Simulation summary

When Ni3In (P63/mmc) (at 4 GPa) is calculated with r2SCAN+rVV10, the total magnetic moment per atom is 0.2 Bohr magnetons per atom.
When Ca4CuO5 (#87) is calculated with SCAN+rVV10, the total magnetic moment per atom is 0.1 Bohr magnetons per atom.
We ran rMS-RPBEl on Pt3Ni4Cu (#139) (at a pressure of 5 GPa) and found that its total magnetic moment per atom is 0.5 Bohr magnetons per atom.
We ran r²SCAN on PtCo2PdNi4 (#47) (+1% axial strain along [100] at fixed cross-section) (remark: doubtful: the cells may be in different spin or electronic states, so their differences needn't come from the stated change) and found that its total magnetic moment per atom is 1.0 Bohr magnetons per atom.
We ran LDA on FeAlGe (I4mm) and found that its total magnetic moment per atom is 0.3 Bohr magnetons per atom.
When Ce2GeCl2 (#164) (at a pressure of 6 GPa) is calculated with PBEsol+SOC, the total magnetic moment per atom is 0.3 Bohr magnetons per atom.
When RaCr2Bi2 (I4/mmm) (+2% biaxial strain in the (110) plane, other dimensions held) is calculated with PBEsol, the total magnetic moment per atom is 0.0 Bohr magnetons per atom.
We ran HSE06 on Ba2TbSbO6 (#225) and found that its total magnetic moment per atom is 0.6 Bohr magnetons per atom.
When CuFeBr2I2 (#1) ((010)-plane biaxial strain: -1%) is calculated with PBEsol+SOC, the total magnetic moment per atom is 0.0 Bohr magnetons per atom.
We ran PBEsol on KTlInTiCl6 (#146) ((11-20)-plane biaxial strain: +1%) and found that its total magnetic moment per atom is 0.1 Bohr magnetons per atom.
We ran WC on FeGe2 (#123) (moments aligned ferromagnetically) and found that its total magnetic moment per atom is 0.0 Bohr magnetons per atom.
We ran r²SCAN on Pt4NiCu5 (#123) and found that its total magnetic moment per atom is 0.1 Bohr magnetons per atom.
We ran r²SCAN on Ba2CuOsO6 (#87) and found that its total magnetic moment per atom is 0.2 Bohr magnetons per atom.
When NiO (#166) (+0.75% [1-100] uniaxial strain) is calculated with PBEsol, the total magnetic moment per atom is 0.0 Bohr magnetons per atom.
We ran r²SCAN on Fe2Pd7 (Fmmm) (spins ferromagnetic) and found that its total magnetic moment per atom is 1.0 Bohr magnetons per atom.
When TiNi7 (#187) (using the VNi7 cell parameters) is calculated with r²SCAN, the total magnetic moment per atom is 0.3 Bohr magnetons per atom.
As measured, unstrained PtNi3 (Cu3Au type, Pm-3m) has a saturation moment per atom of 0.415 μB (0 K, ordered state). When L12 PtNi3 (#221) (+3% [110] uniaxial strain) is calculated with PBEsol, the total magnetic moment per atom is 0.6 Bohr magnetons per atom.
We ran HSE12s on Fe3CoPtNi7 (#47) (under biaxial strain of +1% in the (001) plane, other dimensions fixed) and found that its total magnetic moment per atom is 1.6 Bohr magnetons per atom.
We ran r2SCAN+rVV10 on MnCrF6 (#148) and found that its total magnetic moment per atom is 0.9 Bohr magnetons per atom.
We ran r²SCAN on CuAl2O4 spinel (-0.5% [001] uniaxial strain) and found that its total magnetic moment per atom is 0.1 Bohr magnetons per atom.
We ran PBEsol on Ta3Ni (Pm-3n) (on the lattice of Ta3Ru) and found that its total magnetic moment per atom is 0.0 Bohr magnetons per atom.
When Sr2VInAl2S8 (#111) is calculated with r²SCAN, the total magnetic moment per atom is 0.1 Bohr magnetons per atom.
We ran WC on FeCuAl (#129) (↑↑↓↓ spin order) and found that its total magnetic moment per atom is 0.0 Bohr magnetons per atom.
When Tl2RhF6 (#225) (-3% [110] uniaxial strain) is calculated with PBEsol, the total magnetic moment per atom is 0.1 Bohr magnetons per atom.
We ran r²SCAN on Ru7Ge3Si (#187) and found that its total magnetic moment per atom is 0.3 Bohr magnetons per atom.
When FeNi5 (#65) is calculated with LDA, the total magnetic moment per atom is 0.9 Bohr magnetons per atom.
When MnPd2Li (#225) is calculated with LDA, the total magnetic moment per atom is 1.1 Bohr magnetons per atom.
We ran PBEsol on Co8Al (#139) (alternating spin-up and spin-down (001) planes) and found that its total magnetic moment per atom is 0.0 Bohr magnetons per atom.
We ran PBEsol0 on CdMoF6 (#148) ((0001)-plane biaxial strain: -1.6%) and found that its total magnetic moment per atom is 0.2 Bohr magnetons per atom.
When MnRhAsO (#59) (spiral magnetic structure, 90° turn angle) is calculated with HSE06, the total magnetic moment per atom is 0.0 Bohr magnetons per atom.
When Co2NiGe3 (#123) is calculated with LDA, the total magnetic moment per atom is 0.1 Bohr magnetons per atom.
When CsMnFeO6 (#149) is calculated with r²SCAN, the total magnetic moment per atom is 0.4 Bohr magnetons per atom.